Calculated properties

At the PBEsol+SOC level, NiCu [P-6m2] shows a density of states within about 0.2 eV of the Fermi level of 0.885 states/eV per atom.

At the DFT-HSE06 level, MoCuPt [I4mm] shows a density of states within about 0.2 eV of the Fermi level of 0.361 states/eV per atom and a mean Fermi velocity of 6.149 10⁵ m/s.

At the DFT-r2SCAN level, PdNiGe₂ [Pmc2₁] (on the lattice of CoNiGe2) shows a density of states within about 0.2 eV of the Fermi level of 0.256 states/eV per atom.

According to DFT-PBEsol, NbAu₆Ga [P4/mmm] has a density of states within about 0.2 eV of the Fermi level of 0.753 states/eV per atom, a shear modulus (Hill average) of 11.74 GPa, a Young's modulus (Hill average) of 34.39 GPa, an elastic constant C11 of 173.8 GPa, an elastic constant C12 of 152.7 GPa and an elastic constant C13 of 161.3 GPa.

At the SOGGA11 level, In₂Si [C2/m] shows a density of states within about 0.2 eV of the Fermi level of 0.413 states/eV per atom.

At the r2SCAN+D4 level, SrZn₂GaSi [I4mm] (+0.8% uniaxial strain along [100]) shows a density of states within about 0.2 eV of the Fermi level of 0.233 states/eV per atom, an energy relative to the unstrained cell of 0.396 meV/atom and a uniaxial stress, positive in tension of 0.887 GPa.

At the DFT-r2SCAN level, ZrTaMo₂ [Fm3̄m] shows a density of states within about 0.2 eV of the Fermi level of 1.146 states/eV per atom, a mean Fermi velocity of 5.326 10⁵ m/s, a shear modulus (Hill average) of 42.97 GPa, a Young's modulus (Hill average) of 120.1 GPa, an elastic constant C11 of 292.9 GPa and an elastic constant C12 of 147.4 GPa.

At the rSCAN level, Ti3ZrC4 [P-6m2] (on the lattice of Hf3ZrC4) shows a density of states within about 0.2 eV of the Fermi level of 0.219 states/eV per atom.

According to PBEsol+SOC, Cu3AsSe4 [I-42m] (-0.8% uniaxial strain along [001]) has a density of states within about 0.2 eV of the Fermi level of 0.302 states/eV per atom.

At the PBEsol+SOC level, MoCo₄Al₃ [P4/mmm] shows a density of states within about 0.2 eV of the Fermi level of 0.472 states/eV per atom, a largest spin moment on one atom of 0.750 μB and a largest orbital moment on one atom, in size of 0.021 μB.

According to DFT-HSE06, Ag₂ZnIn [Cmmm] has a density of states within about 0.2 eV of the Fermi level of 0.267 states/eV per atom and a mean Fermi velocity of 11.63 10⁵ m/s.

At the DFT-HSE06 level, Au2Ag3In [P-6m2] shows a density of states within about 0.2 eV of the Fermi level of 0.214 states/eV per atom.

At the vdW-DF3-opt2 level, SiGe₄C [P3m1] (at 6 GPa) shows a density of states within about 0.2 eV of the Fermi level of 0.097 states/eV per atom.

According to MS0, VWIrCu [Pmmm] has a density of states within about 0.2 eV of the Fermi level of 0.539 states/eV per atom and a mean Fermi velocity of 4.852 10⁵ m/s.

According to r2SCAN+SOC, Ti₃VC₃N [R3m] has a density of states within about 0.2 eV of the Fermi level of 0.320 states/eV per atom.

According to DFT-PBEsol, RuNi2Cu [P-6m2] (+0.5% biaxial strain in the (11-20) plane) has a density of states within about 0.2 eV of the Fermi level of 1.077 states/eV per atom, a mean Fermi velocity of 3.188 10⁵ m/s, an energy relative to the unstrained cell of 0.758 meV/atom and a mean in-plane stress, positive in tension of 2.005 GPa.

At the HSE12s level, ZrPdCuSn [F4̄3m] shows a density of states within about 0.2 eV of the Fermi level of 0.302 states/eV per atom and a mean Fermi velocity of 7.632 10⁵ m/s.

According to DFT-PBEsol, Zn₄Al [C2/m] has a density of states within about 0.2 eV of the Fermi level of 0.284 states/eV per atom, a Drude plasma energy (mean over directions) of 10.53 eV and a resistivity times mean free path, ρλ (mean over directions) of 6.689 10⁻¹⁶ Ω m².

At the PBEsol+SOC level, RuNi5Sn2 [I4/mmm] shows a density of states within about 0.2 eV of the Fermi level of 1.247 states/eV per atom, a largest spin moment on one atom of 0.376 μB and a largest orbital moment on one atom, in size of 0.025 μB.

At the DFT-r2SCAN level, Sn5GeSi3C [Cm] (at 0.5 GPa) shows a density of states within about 0.2 eV of the Fermi level of 0.048 states/eV per atom.

According to DFT-HSE06, AuIn₂ [Fm3̄m] (-0.75% uniaxial strain along [110]) has a density of states within about 0.2 eV of the Fermi level of 0.305 states/eV per atom, a mean Fermi velocity of 13.78 10⁵ m/s, an energy relative to the unstrained cell of 0.120 meV/atom and a uniaxial stress, positive in tension of -0.343 GPa.

According to DFT-PBEsol, Ba₂Pt₂SnSbGe₄ [Amm2] has a density of states within about 0.2 eV of the Fermi level of 0.348 states/eV per atom.

At the r2SCAN+SOC level, PtMnTe4 [P2/m] (remark: not the ground state) shows a density of states within about 0.2 eV of the Fermi level of 0.369 states/eV per atom, a largest spin moment on one atom of 3.780 μB and a largest orbital moment on one atom, in size of 0.028 μB.

According to HSE12s, Ta₅Cu [C2/m] has a density of states within about 0.2 eV of the Fermi level of 0.704 states/eV per atom.

At the AM05 level, Ti₂RhC [P6₃/mmc] (on the lattice of V2RhC) shows a density of states within about 0.2 eV of the Fermi level of 0.461 states/eV per atom.

At the DFT-r2SCAN level, VPbO₂ [R3̄m] (+1% uniaxial strain along [11-20]) (remark: doubtful: the cells may be in different spin or electronic states, so their differences needn't come from the stated change) shows a density of states within about 0.2 eV of the Fermi level of 0.478 states/eV per atom, a mean Fermi velocity of 3.653 10⁵ m/s, a spin polarisation near the Fermi level of 84.38 %, an energy relative to the unstrained cell of -3.510 meV/atom and a uniaxial stress, positive in tension of -1.178 GPa.

According to DFT-HSE06, BaPtSb₂ [P2/m] (on the lattice of BaPtAs2) has a density of states within about 0.2 eV of the Fermi level of 0.120 states/eV per atom.

At the AM05 level, MgSc₂Pd₃ [P4/mmm] (at 5 GPa) (remark: doubtful) shows a density of states within about 0.2 eV of the Fermi level of 0.482 states/eV per atom.

At the DFT (LDA) level, La₂Rh₃Ge [R3̄m] shows a density of states within about 0.2 eV of the Fermi level of 0.519 states/eV per atom.

At the DFT-r2SCAN level, MoRu₅ [P6̄2m] shows a density of states within about 0.2 eV of the Fermi level of 0.752 states/eV per atom.

At the DFT-PBEsol level, HfZrCSe [R3m] shows a density of states within about 0.2 eV of the Fermi level of 0.112 states/eV per atom, a shear modulus (Hill average) of 122.6 GPa, a Young's modulus (Hill average) of 296.8 GPa, an elastic constant C11 of 311.6 GPa, an elastic constant C12 of 80.68 GPa and an elastic constant C13 of 107.1 GPa.

According to PBEsol+SOC, Sc₂AgGa₃ [P3m1] has a density of states within about 0.2 eV of the Fermi level of 0.297 states/eV per atom.